First-principles data

| Crystal | Space group | System | Theory | Result |
|---|---|---|---|---|
| SrAuSi | #194 | - | PET-OMat-S (machine-learned potential) | minimum optical phonon frequency ω_min at the Γ point (imaginary modes negative) 48.61 cm⁻¹ |
| B2 AuMg | Pm-3m | +0.75% biaxial strain in the (001) plane | WC | minimum optical phonon frequency ω_min at the Γ point (imaginary modes negative) 212.6 cm⁻¹ |
| Zn2Ge2P3Sb | C2 | - | r2SCAN meta-GGA | minimum optical phonon frequency ω_min at the Γ point (imaginary modes negative) 82.42 cm⁻¹ |
| PdAuAgCu | P4mm | - | DFT (PBEsol) | minimum optical phonon frequency ω_min at the Γ point (imaginary modes negative) 84.57 cm⁻¹; ρph(300 K) in the ab plane 2.516 uOhm cm; phonon-induced electrical resistivity in the c direction at 300 K 2.454 uOhm cm; electron-phonon coupling constant λ 0.119; 300 K electron mean free path 44.90 nm |
| ZrTa₂GaC₂ | #186 | - | DFT (PBEsol) | minimum optical phonon frequency ω_min at the Γ point (imaginary modes negative) 49.88 cm⁻¹; ρph(300 K) in the ab plane 25.64 uOhm cm; phonon-induced electrical resistivity in the c direction at 300 K 37.66 uOhm cm; electron-phonon coupling constant λ 0.338; 300 K electron mean free path 7.043 nm |
| ScSbO₃ | #160 | - | DFT (PBEsol) | minimum optical phonon frequency ω_min at the Γ point (imaginary modes negative) 162.2 cm⁻¹; average electronic part of the relative permittivity 4.872; long-wavelength refractive index n∞ averaged over polarisation directions 2.207; birefringence (ne − no) -0.132 |
| Y₃SbSe₂ | #71 | lattice fixed to that of Y₃SbTe₂ | r2SCAN meta-GGA | minimum optical phonon frequency ω_min at the Γ point (imaginary modes negative) 51.88 cm⁻¹ |
| Y₂ScInN₄ | #123 | (001)-plane biaxial strain: +1.5% | r2SCAN meta-GGA | minimum optical phonon frequency ω_min at the Γ point (imaginary modes negative) -190.1 cm⁻¹ |